First-principles data

r2SCAN+U gives rhombohedral CrCoLa2O6 (R-3) a phonon cut-off frequency ν_max of 709 cm-1, an average phonon frequency of 336 cm-1, a TD derived from the average phonon frequency of 644 K, a widest phononic band gap of 71 cm-1, a ZPE of 62.4 meV per atom and a gravimetric heat capacity at constant volume (298 K) of 0.405 kJ/(kg K).
r2SCAN+U gives AlCrW2O8 (P2/c) a phonon cut-off frequency ν_max of 842 cm-1, a frequency of the highest longitudinal optical (LO) mode at the Γ point of 842 cm-1, an average phonon frequency of 417 cm-1, a TD derived from the average phonon frequency of 800 K, a widest phononic band gap of 0 cm-1 and a ZPE of 77.6 meV per atom.
r2SCAN+U+rVV10 gives tetragonal MnTl2CsCl5 (I4/mcm) a phonon cut-off frequency ν_max of 328 cm-1, a frequency of the highest longitudinal optical (LO) mode at the Γ point of 328 cm-1, an average phonon frequency of 108 cm-1, a TD derived from the average phonon frequency of 208 K, a widest phononic band gap of 120 cm-1 and a ZPE of 20.1 meV per atom.
DFT-r2SCAN predicts that orthorhombic FeSr3N3 (Cmcm) (remark: may be too low, without LO-TO splitting) has a phonon cut-off frequency ν_max of 694 cm-1.
DFT-r2SCAN predicts that orthorhombic GaZnON (Pmc21) has a phonon cut-off frequency ν_max of 751 cm-1, a frequency of the highest longitudinal optical (LO) mode at the Γ point of 751 cm-1, an average phonon frequency of 363 cm-1, a TD derived from the average phonon frequency of 696 K, a widest phononic band gap of 58 cm-1 and a ZPE of 67.4 meV per atom.
r2SCAN+rVV10 predicts that 3R-niobium(IV) sulfide (R3m) (remark: may be too low, without LO-TO splitting) has a phonon cut-off frequency ν_max of 404 cm-1.
DFT-r2SCAN predicts that rhombohedral YLiSe2 (R-3m) has a phonon cut-off frequency ν_max of 314 cm-1, a frequency of the highest longitudinal optical (LO) mode at the Γ point of 313 cm-1, an average phonon frequency of 147 cm-1, a TD derived from the average phonon frequency of 281 K, a widest phononic band gap of 0 cm-1 and a ZPE of 27.3 meV per atom.
r2SCAN+U predicts that monoclinic potassium tetrafluoromanganate(III) (KMnF4) (P21/c) has a phonon cut-off frequency ν_max of 706 cm-1, a frequency of the highest longitudinal optical (LO) mode at the Γ point of 704 cm-1, an average phonon frequency of 258 cm-1, a TD derived from the average phonon frequency of 496 K, a widest phononic band gap of 48 cm-1 and a ZPE of 48.0 meV per atom.